{"formula": "rock salt scandium monoarsenide", "sg": "Fm-3m, no. 225", "case": "neutral interstitial Li, simulation box of 32 atoms", "xc": "GGA-PBE", "density of states within about 0.4 eV of the Fermi level [states/eV per atom]": 0.170}
{"formula": "MoNi", "sg": "P4/mmm, no. 123", "case": "(110) surface plane, 7.4 Å thin film", "xc": "SevenNet-l3i5 (machine-learned potential)", "surface energy [J/m2]": 2.1}